First-principles data

ordered Ga₁.₅Al₀.₅NP (Cm), uniaxially strained by -2.4% along [010] by PET-OMat-S (machine-learned potential) → energy relative to the unstrained cell 5.134 meV/atom, uniaxial stress, positive in tension -4.310 GPa
Ca1 H1 Mg1 N1 (I4₁md), (100)-plane biaxial strain: +1.5% by PBE+D3(BJ) → energy relative to the unstrained cell 2.668 meV/atom, mean in-plane stress, positive in tension 2.229 GPa
O5 Sn1 W1 (Pm), (001)-plane biaxial strain: +0.75% by DFT (PBEsol) → energy relative to the unstrained cell 1.035 meV/atom, mean in-plane stress, positive in tension 2.025 GPa
K4PbI6 (Pbam), +2% uniaxial strain along [001] by SevenNet-l3i5 (machine-learned potential) → energy relative to the unstrained cell 0.963 meV/atom, uniaxial stress, positive in tension 0.339 GPa
HfTa2MoC4 (R3m), +3% uniaxial strain along [1-100] by MACE-MPA-0 (machine-learned potential) → energy relative to the unstrained cell 13.99 meV/atom, uniaxial stress, positive in tension 13.10 GPa
dolomite-type MgCdC2O6 (R-3), +1.8% shear strain between [1-100] and [0001] by MACE-MPA-0 (machine-learned potential) → energy relative to the unstrained cell 0.403 meV/atom, shear stress 0.671 GPa
SiGe (P-6m2), +0.8% biaxial strain in the (0001) plane by MACE-MPA-0 (machine-learned potential) → energy relative to the unstrained cell 1.549 meV/atom, mean in-plane stress, positive in tension 1.397 GPa
HfZr2TiO8 (C222), -3% biaxial strain in the (001) plane by DFT-LDA → energy relative to the unstrained cell 14.36 meV/atom, mean in-plane stress, positive in tension -5.707 GPa